Computed values

When a defect pair of an arsenic-for-nitrogen substitution and a missing nitrogen atom in α-GaN (M_tot = 1 μ_B at q = 0, M_tot = 0 μ_B at q = -1) is calculated with DD-r²SCAN (remark: such values missed their lab check), the vertical photoionization energy (electron release from charge -1) is 1.34 eV and the vertical emission energy if radiative (hole capture at charge -1) is 2.35 eV.
We ran LAK on r²SCAN geometries on an O atom (bonded to 3 Ga; 2.74 Å from the defect) at an O vacancy (charge +2; the missing O was bonded to 2 Ga and 2 Zn; nearest metals Ga at 2.0 Å, Zn at 2.4 Å, Ga at 2.8 Å, Zn at 2.9 Å and Zn at 3.3 Å) in amorphous multicomponent oxide with In, Ga and Zn cations in a mole ratio of 1:4:1 (remark: such values missed their lab check; a learned potential made the glass) and found that its quadrupole coupling C_Q of ¹⁷O is 5.98 MHz.
We ran ωB97X-D3(BJ) on gaseous Pt(SiH3)2(CH3)2(CO)2 and found that its dipole moment is 2.42 D.
When the gas-phase protolysis Ru(CH2CHCH2)2(cod) + HI → Ru(CH2CHCH2)(cod)I + CH3CHCH2 (cod: 1,5-cyclooctadiene) is calculated with PW6B95-D3(BJ)//ωB97X-D3(BJ) (remark: the same calculation in ωB97M-V missed its lab check on transition metals' reaction enthalpies), the reaction enthalpy at 298 K is -40.2 kJ/mol.
When a technetium-for-indium substitution in bixbyite In2O3 (on In bonded to 6 O at 2.19 Å on average, magnetization 1 μB per cell at charge +3 and 2 μB per cell at charge +2) is calculated with HSE (remark: the host also self-traps holes; such barriers missed their lab check, and real ones can be far lower), the classical capture barrier from the configuration-coordinate curves (hole capture at charge +2) is 0.01 eV and the Marcus capture barrier (hole capture at charge +2) is 0.01 eV.
When the gas-phase abstraction Rh(EtCp)(chd) + CH3 → Rh(cyclo[C(CHCH3)CHCHCHCH])(chd) + CH4 (chd: 1,3-cyclohexadiene) is calculated with ωB97X-D3(BJ), the C-H distance (reacting bond in the first reactant) is 1.10 Å, the C-H Mayer bond order (reacting bond in the first reactant) is 0.94, the Hirshfeld charge on the Rh in the first reactant is 0.33 e and the Hirshfeld charge on the C at the reaction site in the first reactant is -0.07 e.
We ran HSE06 on r²SCAN geometries on interstitial Ar at the 30° Shockley partial in Si (Fd-3m) (Burgers vector 1/6⟨112⟩, line along ⟨110⟩, glide plane (111), core structure: glide set, with its core atoms paired along the line, one defect per 15.4 Å of line) (remark: the same calculation in r2SCAN missed its lab check) and found that its binding energy to the dislocation (positive if they attract, charge 0) is 4.03 eV.
When an O atom (bonded to 1 In, 1 Ga and 1 Zn; 3.71 Å from the defect) at interstitial H (charge -1; as a hydroxyl; nearest metals Ga at 2.3 Å, Zn at 2.5 Å, Ga at 2.5 Å, Ga at 2.8 Å and Zn at 3.0 Å) in amorphous In-Ga-Zn oxide (In:Ga:Zn = 1:1:2) is calculated with r²SCAN (remark: not checked against measurements; a learned potential made the glass; metals trap two of the electrons, and in HSE06 such forms are almost never as stable as charge +1; includes a lasting rearrangement of the glass; without the cell's charged background, about 0.2 eV higher per unit of positive charge; with the core hole its sign may differ), the initial-state O 1s binding-energy shift (relative to its element's mean in the defect-free film) is 0.15 eV and the initial-state O 1s binding-energy shift (relative to the same atom without the defect) is -0.10 eV.
When Al(acac)Cl2 adsorbed on Al/Cu-terminated θ-CuAl2(101) (acac: acetylacetonate) is calculated with rev-vdW-DF2 (remark: this method missed its lab check; some starts fell apart, so it may be short-lived), the adsorption energy (negative if bound) is -1.10 eV and the formation energy (against Al(s), CH4(g), H2O(g), HCl(g) and H2(g)) is 0.00 eV.
We ran PBEsol on HSE06 geometries on a defect pair of oxygen on a lattice site and oxygen on a lattice site in diamond (C) (charge +1, spin 1/2, about Cs symmetry, nucleus: O with 2 C at 1.40 Å, part of the defect, 2.03 Å from the atom with the most spin) and found that its isotropic ¹⁷O hyperfine coupling a is -221 MHz, its axial ¹⁷O hyperfine coupling b (A∥ = a + 2b) is -13.9 MHz, its quadrupole coupling eQVzz/h of ¹⁷O is -11.7 MHz and its net spin on the atom (in its Voronoi cell) is 0.104 electrons.
We ran PBE0-D3(BJ)/SMD//B3LYP-D4 with no outer waters and a literature proton hydration energy on the aqueous half-reaction [Ru(NH3)3(H2O)4]⁴⁺ + e⁻ ⇌ [Ru(NH3)3(H2O)3]³⁺ + H2O (remark: the same calculation in ωB97M-V/SMD missed its lab check; the method's mean absolute error on like measurements is 0.38 V) and found that its standard reduction potential vs SHE is 3.03 V.
When the Σ13 (431)[-111] symmetric tilt grain boundary in bcc Mo (pulled along its normal at 0 K with the lateral lattice held, 40-site bicrystal 2.7 Å across at its narrowest with boundaries 13 Å apart, 450 eV cutoff, strain counted from the clean bicrystal's length) is calculated with r²SCAN, the distance between the Mo-Mo neighbours that the load stretches most (at the highest stress) is 2.98 Å, the radius of the largest void, to the nearest nucleus (at the highest stress) is 2.3 Å and the largest lateral slip between neighbouring atoms (at the highest stress) is 0.1 Å.
We ran HISS on interstitial oxygen near the interface of SiO2 with Si0.75Ge0.25(110) pseudomorphically strained to Si (in Si0.75Ge0.25, 0.3 Å from interface 1, bonds to 2 Si in charge state 0, to 2 Si in charge state -2) (remark: one site in one model; one charge is only metastable; its rebonding leaves an atom further out short of a bond; the same calculation in HSE06 missed its lab check) and found that its transition level above valence band of Si0.75Ge0.25 (0/-1) is 4.59 eV.
We ran DFT-LDA on (Na, F) co-substituted perovskite BaTiO3 (1 Na on Ba sites and 1 F on O sites per 8 formula units) (energetically preferred among the configurations studied, no residual stress, space group No. 8 (Cm), a ≤ b ≤ c (pseudocubic), monodomain at 0 K with strain held fixed) (remark: the same calculation in r2SCAN+rVV10 missed its lab check; functionals give different space groups; seems to include a switch that may be irreversible; the cell is polar, so this may be a frozen ferroelectric's response) and found that its permittivity between fields of ±1 MV/cm (along a) is 229, its polarization induced by 1 MV/cm (along a, in the stiffer sense) is 8.44 μC/cm², its energy density stored at 1 MV/cm (along a, in the stiffer sense) is 3.55 J/cm³, its polarization induced by 1 MV/cm (along a, in the softer sense) is 31.99 μC/cm² and its energy density stored at 1 MV/cm (along a, in the softer sense) is 6.13 J/cm³.
We ran ωB97M-V/SMD//B3LYP-D4 on H3PO4-mediated Al–N bond scission in the AlN model cluster Al(NH2)2(NH3)-NHAl(NH2)2(NH3) in water (extra explicit waters: 3, etchant: 1 M, path: new group binds to the metal first) (remark: this method missed its lab check; the metal has fewer neighbors than in many solids, so may react far more easily than its film; the metal may hold too few waters; ωB97M-V's barriers on metals are below measured ones; forms with a further bridge, which can be much lower, were left out) and found that its gas-phase electronic part of the Gibbs energy barrier at 25 °C is -75.7 kJ/mol, its continuum solvation part of the Gibbs energy barrier at 25 °C is 140.4 kJ/mol, its zero-point part of the Gibbs energy barrier at 25 °C is -5.9 kJ/mol, its thermal enthalpy part of the Gibbs energy barrier at 25 °C is -0.1 kJ/mol and its entropic (-TΔS) part of the Gibbs energy barrier at 25 °C is 0.2 kJ/mol.
When the gas-phase abstraction Ru(CH3)Cp(CO)2 + NH2 → Ru(CH2)Cp(CO)2 + NH3 is calculated with ωB97X-D3(BJ), the C-H distance (reacting bond in the first reactant) is 1.10 Å, the C-H Mayer bond order (reacting bond in the first reactant) is 0.96, the Hirshfeld charge on the Ru in the first reactant is 0.33 e and the Hirshfeld charge on the C at the reaction site in the first reactant is -0.25 e.
When the carbon interstitial in monoclinic ZrO2 (P21/c, No. 14) (total magnetic moment 0 μB for q = +4 and 1 μB for q = +3, metastable configuration at q = +3) is calculated with r²SCAN (remark: one charge is never the lowest (negative U); such values missed their lab check), the relaxation energy (charge +4, from the geometry of charge +3) is 1.94 eV, the Huang Rhys factor (charge +4, from the geometry of charge +3) is 36, the effective phonon energy (charge +4, along the +4/+3 configuration coordinate) is 51 meV, the relaxation energy (charge +3, from the geometry of charge +4) is 1.33 eV, the Huang Rhys factor (charge +3, from the geometry of charge +4) is 24 and the effective phonon energy (charge +3, along the +4/+3 configuration coordinate) is 51 meV.
We ran harmonic transition-state theory on RPBE//rev-vdW-DF2 on the elementary step Ir(acac)(CO)2* → Ir(acac)(CO)* + CO* on the iridium (111) surface predosed with 11.2 Al per nm² (1.61 nm² cell, acac: acetylacetonate) (remark: the surface itself rearranges; a bond is so stretched that an adsorbate may be little more than its pieces; the layer rearranges into a higher form than its reference, and a lower one may exist; it may split as it lands; the search may have missed a lower arrangement of the layer; a lower path, on which other bonds change too, may exist; DFT didn't follow the whole path; may be too fast, as any rise to the separated fragments isn't counted) and found that its log10 of the forward rate constant in s⁻¹ (200 °C) is 6.6, its log10 of the forward rate constant in s⁻¹ (300 °C) is 7.7 and its log10 of the forward rate constant in s⁻¹ (400 °C) is 8.5.
We ran HSE on a defect pair of a germanium-for-silicon substitution and an oxygen-for-nitrogen substitution in β-Si3N4 (lowest formation energy configuration for each q) (remark: not checked against measurements) and found that its relaxation volume (charge -1, Fermi level at the valence band top) is 4.2 Å³, its relaxation volume (charge -1, Fermi level at the conduction band bottom) is 2.0 Å³, its slope of the formation energy with tensile biaxial strain in the (001) plane (charge -1, Fermi level at the valence band top) is -179 meV/%, its slope of the formation energy with tensile strain under uniaxial stress along [100] (charge -1, Fermi level at the valence band top, minimum over orientations) is -129 meV/% and its slope of the formation energy with tensile strain under uniaxial stress along [100] (charge -1, Fermi level at the valence band top, maximum over orientations) is 42 meV/%.
When an O atom (bonded to 4 Zn; 3.98 Å from the defect) at interstitial H (charge -1; as a hydroxyl; nearest metals Zn at 2.5 Å, Zn at 2.5 Å, Zn at 2.6 Å, Zn at 2.7 Å and In at 2.9 Å) in amorphous In-Zn oxide (In:Zn = 1:5) is calculated with r²SCAN (remark: not checked against measurements; a learned potential made the glass; it may ionize in a larger cell; metals trap two of the electrons, and in HSE06 such forms are almost never as stable as charge +1; includes a lasting rearrangement of the glass; without the cell's charged background, about 0.2 eV higher per unit of positive charge; with the core hole its sign may differ), the initial-state O 1s binding-energy shift (relative to its element's mean in the defect-free film) is -0.01 eV and the initial-state O 1s binding-energy shift (relative to the same atom without the defect) is -0.03 eV.
When F on O's site next to Sr on La's site in rhombohedral LaAlO3 (R-3c) (charge 0) is calculated with r²SCAN (remark: such values missed their lab check, which had only other elements), the initial-state Al 2p binding-energy shift from the perfect crystal (mean over 2 atoms 2.5 Å from the defect's centre) is 0.26 eV.
When indium diffusion via vacancies in VN (P-6m2, No. 187) (from substitutional In on the N sublattice plus an N vacancy, the most stable pair having In on an V site) is calculated with optB86b-vdW on r²SCAN geometries (remark: not checked against measurements; a structure wasn't relaxed in its final electronic state; an upper bound; activation energies built on it missed their lab check), the migration barrier (within the (001) plane) is 3.60 eV, the upper bound on the migration barrier (in all three dimensions) is 4.07 eV and the top of the highest hop in which the guest moves (above the lowest guest-vacancy pair) is 2.01 eV.
We ran DD-PBE0 on HSE06 geometries on a defect pair of a magnesium-for-hafnium substitution and a sulfur-for-oxygen substitution in monoclinic HfO2 (P21/c, No. 14) (charge +1, spin 1/2, on the O site with 3 Hf at a mean 2.08 Å, about C1 symmetry, nucleus: O with 4 Hf at 2.12 to 2.37 Å, 3.14 Å from the atom with the most spin) (remark: this charge is never the stable one) and found that its isotropic ¹⁷O hyperfine coupling a is -5.81 MHz, its axial ¹⁷O hyperfine coupling b (A∥ = a + 2b) is -4.14 MHz, its quadrupole coupling eQVzz/h of ¹⁷O is -1.03 MHz and its net spin on the atom (in its Voronoi cell) is 0.029 electrons.
When the reaction Si-O + CH3OH → Si-OCH3 + H-O of one molecule with one Si-O bond in organosilicate glass (SiCOH) with CH3/Si = 1 (Si22C22O33H66 model) (attack at the Si of one SiO3C1 unit, 1.63 Å bond taken as typical, leaving O shared by 2 Si with a bridging angle of 148°) is calculated with r²SCAN on r²SCAN+rVV10 geometries (remark: the same calculation in r2SCAN+rVV10 missed its lab check on reaction energies; the glass is a bond-switching model), the reaction energy (from the free gas and the empty glass, negative if favourable) is 0.43 eV.
We ran r²SCAN on a free-standing 0.57 nm thick (001) film of TaP (I41md) (4 atomic layers, unlike faces with the top one Ta-terminated, with 9 O atoms/nm² adsorbed in an ordered layer on the top face, 300 K, current along the more conductive in-plane <100> axis) (remark: not checked against measurements; for the clean film: magnetic here, unlike the bulk, perhaps spuriously; for the clean film: functionals differ widely on its moments) and found that its ratio to the clean film's ballistic conductance (along the same crystal direction) is 1.35.
When the elementary step Co(CO)3(NO)* ⟶ Co(CO)3* + NO* on CoSi2(111) (Si termination) precovered with 2.7 N(CH3)2/nm² (periodic surface cell of 1.12 square nanometres) is calculated with harmonic transition-state theory on optB88-vdW//rev-vdW-DF2 (remark: the same calculation in rev-vdW-DF2 missed its lab check on clean surfaces' barriers; any barrier to entering the layer is left out; DFT didn't follow the whole path; may be too fast, as any rise to the separated fragments isn't counted), the log10 of the reaction probability per collision from the gas (300 °C, if the layer doesn't block it) is -0.4.
When interstitial H near the GeO2/Ge(111) interface (2.9 Å from interface 1 into the Ge, q = +1: bonded to 1 Ge, q = -1: bonded to 1 Ge) is calculated with r²SCAN (remark: one site in one model; a metastable level in HSE06; its depth differs with its charge; the same calculation in HSE06 missed its lab check), the transition level above valence band of Ge (+1/-1) is 0.16 eV.
We ran rev-vdW-DF2 on an ordered monolayer of the amine C6H7N (R-NH2 → RNH2*, R = phenyl) on bare Cu(110) (4.46 molecules per nm², 2 per cell) (remark: this kind of calculation missed its lab check; such changes were mostly too negative; a thicker slab binds a little more weakly) and found that its change in work function on coating is -1.74 eV.
We ran ωB97M-V/SMD//B3LYP-D4 with 12 explicit outer waters on the aqueous equilibrium [Pb(H2O)6]²⁺ + C10H12N2O8⁴⁻ ⇌ [Pb(C10H12N2O8)]²⁻ + 6 H2O (ligand, in any protonation state: ethylenediaminetetraacetate) (remark: this method missed its lab check; the method's mean absolute error on like measurements is 2.5 log units) and found that its log10 of the binding constant at 25 °C is 30.4 and its standard Gibbs energy of reaction at 25 °C is -173.3 kJ/mol.
When the metal atom (of those within 4 Å) whose 1s level changes most at interstitial H (charge +1) in amorphous oxide of In and Ga in the atomic ratio 1:5 is calculated with HSE06 ΔSCF on r²SCAN geometries (remark: not checked against measurements; a learned potential made the glass; without the cell's charged background, about 0.2 eV higher per unit of positive charge; some sites include a lasting rearrangement of the glass), the core-level Ga 2p binding-energy shift (relative to its element's mean in the defect-free film, mean over 24 sites where that is Ga) is 0.17 eV, the core-level Ga 2p binding-energy shift (relative to its element's mean in the defect-free film, lowest of 24 sites where that is Ga) is -0.32 eV, the core-level Ga 2p binding-energy shift (relative to its element's mean in the defect-free film, highest of 24 sites where that is Ga) is 0.89 eV, the core-level Ga 2p binding-energy shift (relative to its element's mean in the defect-free film, mean over the 16 sites where it's bonded to 4 O) is 0.19 eV, the core-level Ga 2p binding-energy shift (relative to its element's mean in the defect-free film, mean over the 6 sites where it's bonded to 5 O) is 0.16 eV and the core-level In 3d binding-energy shift (relative to its element's mean in the defect-free film, mean over 8 sites where that is In) is -0.05 eV.
When the step HF* → F* + H* on the Si-terminated Mo3Si(110) surface with a F precoverage of 17.7 nm⁻² (periodic surface cell of 1.35 square nanometres) is calculated with harmonic transition-state theory on r²SCAN+rVV10//rev-vdW-DF2 (remark: the same calculation in rev-vdW-DF2 missed its lab check on clean surfaces' barriers; the barrier may be too high, as the path starts above the reactants' lowest state; the surface itself rearranges; the layer rearranges into a higher form than its reference, and a lower one may exist), the log10 of the reaction probability per collision from the gas (300 °C, if the layer doesn't block it) is -17.8.
When the reaction Rh(acac)3* → Rh(acac)2* + acac* on Rh(111) precovered with 0.6 acac per nm² (1.57 nm² cell, acac: acetylacetonate) is calculated with RPBE//rev-vdW-DF2 (remark: an earlier saddle may be higher; the clean surface's value is doubtful), the energy of the transition state less that on the clean surface, both relative to the gas is 1.11 eV.